First-principles data

crystal  space group  case  functional  remark  result
interphase-boundary diffusion of Ru along coincidence-matched Rh(111)/Ta-terminated WC-prototype TaN(0001)  -  commensurate 16:13 interface supercell, rotated 13.9°, TaN strained 1.5%/1.5%  DFT (PBEsol)  the same calculation in r2SCAN missed its lab check; an idealized interface  E_m(Ru_Rh–V_Rh) along [-101] 1.89 eV; E_m(Ru_Rh–V_Rh) along [1-21] 1.89 eV
O atom in an interstitial position near the boundary between orthorhombic Hf0.5Zr0.5O2(100) and amorphous SiO2  -  0.4 Å into the orthorhombic Hf0.5Zr0.5O2 from interface 1, bonded to 1 Hf + 2 O at charge +2, bonded to 1 Hf + 1 Si + 1 Zr at charge -2  r2SCAN meta-GGA  one site in one model; its depth differs with its charge; the same calculation in HSE06 missed its lab check  trap level E_t(+2/+1) referenced to E_V of orthorhombic Hf0.5Zr0.5O2 0.55 eV
aqueous-phase reaction of HF, aided by H3O⁺, with the silicon nitride model compound Si(NHSiH3)2F-NHSiH3 to break the Si–N bond  -  3 additional explicit water molecules, 1 M preassociated etchant, associative pathway  ωB97M-V/C-PCM//B3LYP-D4  this method missed its lab check  ΔG of the second intermediate vs. separated reactants (adduct, 25 °C) -27.9 kJ/mol
GaAs(110), with one OH on each top Ga and one H on each top As  -  band of the O-H stretch of OH bonded to Ga (5 modes per cell) at the reacting site before the step O-H* + MoO2Cl2 → O-MoO2Cl* + HCl, 1.4 nm² cell  r2SCAN+rVV10  -  ⟨d⟩ of the stretching bonds 0.964 Å; Cartesian force constant of the bonded pair projected onto the bond axis 49.4 eV/Å²
In replacing As near the interface of HfO2 on In-terminated InAs(001)  -  1.1 Å into the InAs from interface 2, the lower cation-terminated (001) face of InAs against HfO2, at a site bonded to 4 In  HSE06 hybrid DFT  one site in one model; shallow levels aren't counted; includes a wider rearrangement of the stack  thermodynamically stable charge state for all Fermi levels in the InAs gap 4 e
gaseous NbF5(PMe3)  -  name: pentafluoro(trimethylphosphine)niobium  binary-encounter-Bethe (BEB) theory on Hartree-Fock orbitals with an ωB97M-V threshold  not checked against measurements  total electron-impact ionization cross section at 12 eV 0.244 Å²; total electron-impact ionization cross section at 15 eV 0.766 Å²; total electron-impact ionization cross section at 20 eV 3.33 Å²; total electron-impact ionization cross section at 30 eV 9.39 Å²; total electron-impact ionization cross section at 50 eV 15.5 Å²; total electron-impact ionization cross section at 70 eV 17.7 Å²
single cobalt atom on the (211) face of molybdenum  -  -  DFT (PBEsol)  the same calculation in r2SCAN+rVV10 missed its lab check on metal adatoms; functionals disagree on its spin  ΔE_ads from the free atom (negative = exothermic) -5.537 eV
ordered Hf0.5Zr0.5O2  Pc  lanthanum–vacancy complex (La_Zr–v_O), 1Hf+2Zr-coordinated O site (mean 2.11 Å), net spin polarization 0 μB in the +1 charge state and 1 μB in the 0 charge state  r2SCAN meta-GGA  such energies were too low in their lab check  vertical transition energy for radiative electron capture, initial charge state +1 0.26 eV; Franck-Condon photoionization energy for electron release from charge 0 2.36 eV
amorphous In-Zn oxide (In:Zn = 5:1)  -  O atom (bonded to 1 In and 2 Zn; 3.14 Å from the defect) at an O vacancy with one H 3.4 Å away (charge -1; as H on metal; the missing O was bonded to 3 In and 1 Zn; the metals nearest to the vacant site are In at 1.7 Å, In at 2.0 Å, In at 2.4 Å, In at 2.5 Å and Zn at 3.7 Å)  r2SCAN meta-GGA  such values missed their lab check; a learned potential made the glass; the structure isn't a minimum in HSE06; it may ionize in a larger cell; metals trap two of the electrons, and in HSE06 such forms are almost never as stable as charge +1  oxygen-17 quadrupolar coupling C_Q 3.91 MHz; η (EFG) 0.35
P_Si at the coincidence-site-lattice interface between Si-terminated NiSi2(111) and N-terminated TiN(111)  -  0.88 nm² of interface per solute atom, surface cell ratio 7:12, relative rotation 10.9°, residual TiN strain -2.8% / -2.8%  DFT (PBEsol)  not checked against measurements; an idealized interface, with no sites tried inside the TiN  E_seg,min (from a substitutional site in bulk NiSi2, negative if bound) -0.71 eV
Ta72Al18C10 (amorphous)  -  prepared by the melt-quenching technique  DFT (PBEsol)  a learned potential made the glass  electronic DOS N(ε_F) per atom 0.68 states/(eV atom)
amorphous In-Ga-Zn oxide (In:Ga:Zn = 10:1:1)  -  O atom (neighbours Ga at 1.91 Å (which has 5 O), In at 2.07 Å (5 O), In at 2.25 Å (6 O)), defect-free, quenched sample 6, 1 eV broadening, energy scale calibrated to ZnO's measured peak  r2SCAN with half a core hole  not checked against measurements; a learned potential made the glass  O K-edge σ_abs at peak 1 of 3 1.05 Mb; X-ray absorption cross-section σ at the 2nd of 3 O K-edge peaks 0.86 Mb; O K-edge NEXAFS cross section at the 3rd of 3 maxima 0.66 Mb